Computed values

Na2BeSiO4 (space group P21/c), Al on Be's site
functional: r2SCAN with HSE06 band edges
remark: further charges may be stable
unpaired electrons (charge +1): 0.00
unpaired electrons (charge 0): 1

Ba2BN2F (space group Pnma), B vacancy
functional: r2SCAN with HSE06 band edges
emission width at 300 K (hole capture at charge 0): 0.49 eV

Hg0.743Cd0.257Te (space group F-43m, no. 216), random-alloy phase
functional: DFT-HSE06
calculated band gap: 0.32 eV

AlTaO4 (space group I41md), Al on Ta's site
functional: r2SCAN with HSE06 band edges
remark: further charges may be stable
unpaired electrons (charge -1): 1
unpaired electrons (charge -2): 0.00

AgCdAlTe3 (space group Cm, no. 8), magnesium substituting for aluminum (Mg_Al)
functional: r2SCAN+rVV10 with HSE06 band edges
remark: further charges may be stable
unpaired electrons (charge 0): 1
unpaired electrons (charge -1): 0.00

Ti3Ta3Si4(011) surface (space group Amm2, no. 38), Si-terminated, with Ti, Ti, Si, Ta, Si and Ta beneath and, on the other side, Ta-terminated, with Si and Ti beneath
functional: DFT-r2SCAN
mean surface energy: 2.69 J/m²
mean tensile surface stress averaged over directions: 1.7 N/m

KZnP (space group P63/mmc, no. 194), phosphorus vacancy diffusion, ion charge: -3, path: the easiest that leads in all three directions
functional: r2SCAN on a learned potential's paths
migration barrier in all three directions: 3.15 eV

NiP (space group Cmc21), (100) surface, ending in P over Ni
functional: DFT-r2SCAN
tensile surface stress averaged over directions: 1.3 N/m

Sr3Sc2O6(103) surface (space group I4/mmm, no. 139), Sr-terminated, with 2 O beneath, from the bulk band edges
functional: DFT-HSE06
electron affinity: 0.06 eV

CoSbS (space group P213), (110) surface, ending in half a plane of S over Co
functional: DFT-r2SCAN
work function: 5.07 eV

TiSiO4 (space group F-43m, no. 216), native oxygen interstitial (O_i)
functional: r2SCAN with HSE06 band edges
transition level above valence band (+1/0): 1.01 eV
transition level below conduction band (+1/0): 4.85 eV
transition level above valence band (0/-1): 3.36 eV
transition level below conduction band (0/-1): 2.49 eV
transition level above valence band (-1/-2): 4.00 eV
transition level below conduction band (-1/-2): 1.85 eV

Sc3S4(001) surface (space group C2/m, no. 12), S-terminated, with Sc beneath
functional: DFT-r2SCAN
tensile surface stress averaged over directions: 0.2 N/m

BaTl2 (space group P63/mmc), (0001) surface, ending in Tl over Tl and, on the other side, ending in Ba over Tl
functional: DFT-r2SCAN
mean surface energy: 0.58 J/m²
mean tensile surface stress averaged over directions: 0.1 N/m

diamond-cubic Ge (space group Fd-3m, no. 227), tellurium on a lattice site (Te_Ge)
functional: r2SCAN with HSE06 band edges
transition level above valence band (+2/+1): 0.41 eV
transition level below conduction band (+2/+1): 0.35 eV
transition level above valence band (+1/0): 0.74 eV
transition level below conduction band (+1/0): 0.03 eV
experiment: Ge (Fd-3m): defect level below the conduction band 0.3 eV (for Te, double donor, deeper level), defect level below the conduction band 0.3 eV (for Te, double donor, second ionization), defect level below the conduction band 300 meV (for Te, substitutional donor)

β-Ga2O3, zinc substituting for gallium next to beryllium substituting for gallium (Zn_Ga–Be_Ga)
functional: DFT-HSE06
remark: the host may rearrange around Be_Ga–Zn_Ga(+2)
net spin moment (charge +2): 2 μB

Cd2SeS (space group P-4m2, no. 115), iron substituting for cadmium (Fe_Cd)
functional: r2SCAN+rVV10 with HSE06 band edges
zero phonon line (hole capture at charge 0): 0.94 eV
relaxation energy (hole capture at charge 0): 0.24 eV
mean phonon energy (hole capture at charge 0): 28 meV
lower bound on the Huang Rhys factor (hole capture at charge 0): 8.4
classical barrier to nonradiative capture (hole capture at charge 0): 0.52 eV
emission peak if radiative (hole capture at charge 0): 0.70 eV